Simulation summary

Calculations on Sb at the Cu(111)/β-Si3N4(0001) coincidence interface (areal solute density 1/0.50 nm⁻², commensurate 9:1 surface cells, θ = 0°, ε(Si3N4) = -0.3%, -0.3%) with r2SCAN (remark: not checked against measurements; an idealized interface, with no sites tried inside the Si3N4; the conductor would break within itself first; the fracture surfaces are metastable) yield an E_seg^FS, solute from a bulk substitutional site in Cu to the Cu fracture surface (negative = binding) of -2.26 eV.